Computed values

When NbP (niobium phosphide) in I4_1md is calculated with rev-vdW-DF2, the V/N is 16 A^3/atom. When Nb2TiVSe8 in C2/m (ε_biax = +1.5% in the (001) plane) is calculated with HSEsol, the calculated band gap is 0.0 eV.